First-principles data

In3N2As (I4/mmm) was studied in HSE06 (remark: doubtful: it includes the strain energy of another functional's geometry), where its heat of formation equals 0.49 eV/atom.
AuMn4Ta (F-43m, #216) was studied in PBEsol, where its heat of formation equals -0.06 eV/atom.
WPt5 (P4/mmm) (at 20 GPa) was studied in EAM (force field), where its volume per atom equals 14.4 Å^3/atom.
P2-NaCoO2 (P63/mmc) was studied in HSE06, where its computed minimum vertical band gap equals 4.156 eV.
Within PBEsol, Ca4Se3 (R-3m, #166) is found to have a DOS near EF (about ±0.2 eV) of 0.226 states/eV per atom, a Voigt–Reuss–Hill shear modulus of 23.54 GPa, an E_VRH of 59.08 GPa, an elastic tensor component C11 of 73.38 GPa, an elastic tensor component C12 of 24.62 GPa and an elastic tensor component C13 of 22.66 GPa.
Within r²SCAN, Sn3Mg4 (Immm, #71) is found to have a computed E_gap of 0.00 eV.
Within r²SCAN, HfSn3O8 (C222, #21) is found to have a volume per atom of 13.7 Å^3/atom.
Within mTASK, Cs2InBiI6 (R3) (+2.25% shear strain between [1-100] and [0001]) (remark: doubtful: the cells may differ in a second way, such as a distortion that only some of them made, so their differences needn't come from the stated change) is found to have a hole effective mass (harmonic mean over directions) of 0.091 m_e.